Simulation summary

1. YMg2Cu2 (space group I4/mmm): r2SCAN meta-GGA EFG tensor eigenvalue Vzz for Y 4.96 ×10²¹ V/m², EFG asymmetry (Y) 0.00, EFG tensor eigenvalue Vzz for Mg -0.83 ×10²¹ V/m², EFG asymmetry (Mg) 0.00, absolute value of eQV_zz/h at the magnesium nucleus 4.00 MHz, highest NQR transition frequency for Mg 1.20 MHz
2. Al2Ir2NiTi2Mg (space group P-4m2): r2SCAN meta-GGA EFG tensor eigenvalue Vzz for Al -0.107 ×10²¹ V/m², EFG asymmetry (Al) 0.65, absolute value of eQV_zz/h at the aluminum nucleus 0.379 MHz, highest NQR transition frequency for Al 0.106 MHz